half-Heusler ZrNiBi, chromium dissolved at low concentration
functional: r²SCAN
remark: it replaces Bi; with a chemical potential of -0.38 eV for the replaced atom
solution enthalpy referenced to the pure solute element: -0.82 eV

Ta5Se8 [C2/m], (11-1) surface, ending in Se over Se and TaSe2
functional: r²SCAN
directionally averaged tensile surface stress: 1.1 N/m

TiNiSi-type MnCoGe, hafnium dissolved at low concentration
functional: r²SCAN
remark: it replaces Mn; with a chemical potential of -0.31 eV for the replaced atom
solution enthalpy referenced to the pure solute element: -1.09 eV

MnTaSe$_4$ [#10]
functional: r2SCAN+rVV10
M$_{tot}$ (monolayer): 3.87 μB per formula unit
geometric thickness of one layer (without vdW radii): 3.09 Å
centre-to-centre layer separation in the crystal: 6.08 Å
nearest atom-pair distance across the interlayer gap: 3.67 Å